DFT results

near-interface oxygen vacancy in a-Al2O3/a-InGa3Zn2O8, 1.7 Å into the amorphous InGa3Zn2O8 from interface 2, total charge 0, reaction: the O vacancy + H2 → 2 H on its cations by HISS (remark: one path at one site in one model; an end point may not be fully relaxed; not checked against measurements) → energy of the initial state relative to the neutral site alone and H2 in the gas 0.52 eV, energy of the transition state relative to the neutral site alone and H2 in the gas 1.75 eV, energy of the final state relative to the neutral site alone and H2 in the gas 0.29 eV
ZrSi2 (Cmcm), Si vacancy, the 4c Si site whose nearest neighbor is Si at 2.39 Å by r²SCAN + dilute-defect thermodynamics (remark: not checked against measurements) → effective formation energy at low temperature (stoichiometric crystal) 1.04 eV
In3 Zr1 (I4/mmm), DFT-r2SCAN optimised crystal structure by r²SCAN+SOC + Boltzmann transport with a constant mean free path (remark: the same calculation in r2SCAN missed its lab check; so anisotropic that a polycrystal's value can lie far from the mean) → ordinary weak-field Hall coefficient at 295 K (negative if electron-like) (field along a) -1.31 ×10⁻¹⁰ m³/C, ordinary weak-field Hall coefficient at 295 K (negative if electron-like) (field along c) -0.830 ×10⁻¹⁰ m³/C, ordinary weak-field Hall coefficient at 295 K (negative if electron-like) (averaged over directions) -1.15 ×10⁻¹⁰ m³/C
a-InGaZnO4 at a low density of 4.75 g/cm³, O atom (bonded to 1 In, 1 Ga and 2 Zn; 2.89 Å from the defect) at interstitial H (charge -1; as a hydroxyl; nearest metals Ga at 2.5 Å, Zn at 2.5 Å, Ga at 2.9 Å, Zn at 2.9 Å and Zn at 3.2 Å) by HSE06 on r²SCAN geometries (remark: such values missed their lab check; a learned potential made the glass; metals trap two of the electrons, and in HSE06 such forms are almost never as stable as charge +1; includes a lasting rearrangement of the glass) → quadrupole coupling C_Q of ¹⁷O -2.70 MHz
otherwise clean GaN(10-10), reaction CH3* + H* → CH2* + H2(g) (elimination from an adsorbed fragment; the group's H leaves with the other site's H) at two bonded surface atoms (Ga-CH3 and N-H), 1.32 nm² cell by rev-vdW-DF2//r²SCAN+rVV10 (remark: not checked against measurements; other bonds change too) → reaction energy (to the separated products) 2.40 eV, reaction energy (to the adsorbed products, before desorption) 2.35 eV, desorption energy of the gaseous product 0.06 eV
gas-phase dissociative electron attachment e⁻ + AlMeF2 → AlF2 + CH3⁻ by CCSD(T)//ωB97X-D3(BJ) (remark: not checked against measurements) → thermochemical threshold energy at 0 K 3.57 eV
amorphous SiO2 with 4.1 OH per 100 Å² of surface, MoO2Cl2 adsorbed on a full inhibitor layer of benzotriazole (bound by benzotriazole + OH* → C6H4N3* + H2O; 2.1 per nm²), surface cell area 1.45 nm² by r²SCAN+rVV10 (remark: one patch of a glass that a learned potential made; the slab has a lower form) → shortest distance from the molecule's Mo to an inhibitor's N 2.18 Å, shortest distance from the molecule's O to the surface's Si 1.85 Å, height of the precursor's Mo above the undisturbed layer's top heavy atom -1.9 Å, net Bader charge of the adsorbed molecule -0.22 e
clean Si(001)-2×1, band of the Si-H stretch of SiH bonded to C and two Si (one mode per cell) at the reacting site after the step SiH2Cl2(g) → SiHCl2* + H* (at the two atoms of one dimer (bare Si and bare C)), 2.4 nm² cell by rev-vdW-DF2 (remark: the product may have lower forms) → harmonic wavenumber 2090 cm-1
wurtzite Al0.67Sc0.33N with Y on 16.7% of the cation sites, (0001) film at 0% biaxial strain, one quasi-random Al24Sc16Y8N48 cell by r²SCAN+rVV10 (remark: not checked against measurements) → static permittivity perpendicular to c (at fixed strain) 10.64, static permittivity along c (at fixed strain) 15.77
the reaction CH3* + O* → CH2* + OH* on Ni(111) by optB88-vdW//rev-vdW-DF2 (remark: the same calculation in rev-vdW-DF2 missed its lab check) → activation barrier from the separately adsorbed reactants 1.35 eV
FeB-type HfSi (Pnma) by HSE06 hybrid DFT (remark: not checked against measurements) → Fermi surface area summed over both spins 9.23 Å⁻², mean Fermi velocity 6.51 ×10⁵ m/s, density of states at the Fermi level 0.154 states/(eV atom)
asymmetric 21.8° grain boundary (1 -5 3)/(1 -17 5) (Σ21) in CsCl-type NiAl by r2SCAN meta-GGA (remark: may depend on the cell's size) → excess volume per area 0.28 Å, shortest Al-Al distance 2.50 Å, shortest Al-Ni distance 2.29 Å, shortest Ni-Ni distance 2.35 Å
gas-phase reaction [B(OtBu)3]2 → 2 B(OtBu)3 by r²SCAN-D4//PBE0-D3(BJ) (remark: not checked against measurements; the dimer is a loose pair) → dissociation enthalpy at 298 K 23.7 kJ/mol
bare W(110), reaction AlCl3 → AlCl2* + Cl* at a full inhibitor layer of (dimethylamino)trimethylsilane (bound by SiMe3(NMe2) → SiC5H14N* + ½ H2; 2.0 per nm²), 1.48 nm² cell, gas at 10 Pa by transition-state theory on rev-vdW-DF2//r²SCAN+rVV10 (remark: not checked against measurements; from a constrained structure, not a true saddle; the inhibitors move aside, over an unknown barrier; the top may be a constrained point on the way into the layer; with estimated vibrations) → Arrhenius activation energy of the reaction from the adsorbed state (250 °C) 0.67 eV, log10 of the rate constant of the reaction from the adsorbed state in s⁻¹ (250 °C) 6.2, log10 of the reaction probability per collision (250 °C) -0.1
Cl⁻ formation from gaseous WF2Cl4 by electron-induced ion-pair dissociation, leaving WF2Cl3⁺ by PBE0-D3(BJ)//ωB97X-D3(BJ) (remark: not checked against measurements) → thermochemical threshold energy at 0 K 7.54 eV
Ru(0001), with a quarter layer of O in hcp hollows (2×2), surface Ru atom (bonded to 9 Ru, and to Cl of the adsorbate; 1.2 Å below the adsorbate-free surface's top heavy atom) beside intact adsorbed SiCl4, coverage 0.99 per nm² by RPBE ΔSCF on r²SCAN+rVV10 geometries (remark: its lab check passed, but had no case like this; at best metastable, as a reacted form is lower) → core-level Ru 3d5/2 binding energy (from the Fermi level, calibrated to one measured line) 279.59 eV, core-level Ru 3d5/2 binding-energy shift (relative to the substrate's own line) -0.40 eV
a-HfO2 functionalized with OH at 6.7 groups/nm², surface O atom (bonded to Hf, and to Ta of the adsorbate; accepting an H bond from O; 0.1 Å below the adsorbate-free surface's top heavy atom) beside intact adsorbed TaCl5, areal coverage of 0.84 per square nanometer by HSE06 ΔSCF on r²SCAN+rVV10 geometries (remark: its lab check passed, but had no case like this; one small patch, and a learned potential made the glass; a bond of the surface opens) → core-level O 1s binding energy (from the vacuum level of the adsorbate-free surface, calibrated to one measured line) 535.05 eV, core-level O 1s binding-energy shift (relative to the substrate's own line) 0.70 eV
CF on an initially clean (100) surface of TiN, not dissociated, surface concentration 0.86E14 cm-2 by RPBE (remark: the same calculation in r2SCAN+rVV10 missed its lab check; at best metastable, as a reacted form is lower in r2SCAN+rVV10) → adsorption energy (negative if bound) -2.94 eV
AlN:Mg,Ta (4.17 and 2.08 cat%, respectively), layered hexagonal structure with the layers fixed flat, unstressed, disorder represented by a single Al45Mg2TaN48 quasirandom cell by DFT-LDA (remark: not checked against measurements) → energy relative to the wurtzite phase 148.3 meV per formula unit
tetragonal (P42/nmc) ZrO2 with Ce on 12.5% of the cation sites, clamped to the polar phase's (111) plane at -2% biaxial strain, in its own lowest orientation, one quasi-random Zr28Ce4O64 cell by DFT-LDA (remark: not checked against measurements) → mean optical permittivity 5.92
polar orthorhombic (Pca21) HfO2 with In on 12.5% of the cation sites and Nb on 12.5% of the cation sites, stress-free, one quasi-random Hf24In4Nb4O64 cell, uniform polarization reversal with the polar and spacer layers swapping roles by r2SCAN meta-GGA (remark: not checked against measurements) → switching barrier 34.3 meV per formula unit, energy of the reversed state relative to the start, with the dopants left in place 0.9 meV per formula unit, spontaneous polarization (half the charge switched along c) 51.0 μC/cm²
appearance of Cl⁺ from gaseous RuF3Cl under electron impact (co-products: RuF3 + 2 e⁻) by CCSD(T)//ωB97X-D3(BJ) (remark: not checked against measurements; some of this molecule's thresholds have a large triples correction; a ground state's spin is unsure) → thermochemical threshold energy at 0 K 15.31 eV
the gas-phase reaction Ir(Me-amd)(C2H4)2 → Ir(C2H4)2 + Me-amd, Me-amd: N,N'-dimethylacetamidinato by a collision-limit estimate on r²SCAN-D4//PBE0-D3(BJ) (remark: not checked against measurements) → log10 of an upper bound on the high-pressure rate constant in s⁻¹ (200 °C) -15.3, log10 of an upper bound on the high-pressure rate constant in s⁻¹ (300 °C) -9.1, log10 of an upper bound on the high-pressure rate constant in s⁻¹ (400 °C) -4.8
hydroxylated monoclinic ZrO2(-111) with 4.5 bridging OH/nm², reaction O-H* + (O)2Zr(NMe2)2* → (O)3Zr(NMe2)* + HNMe2 (later ligand exchange; following O-H* + Zr(NMe2)4 → O-Zr(NMe2)3* + HNMe2 and then O-H* + O-Zr(NMe2)3* → (O)2Zr(NMe2)2* + HNMe2; the grafted Zr is bonded to four O of the surface), 1.33 nm² supercell by rev-vdW-DF2//r²SCAN+rVV10 (remark: r2SCAN+rVV10 missed its lab check on barriers; may be largely strain) → activation barrier (from an intermediate) 0.66 eV, reverse barrier (from the adsorbed products) 0.56 eV, overall barrier (largest rise from any state to a later one, desorption included) 1.63 eV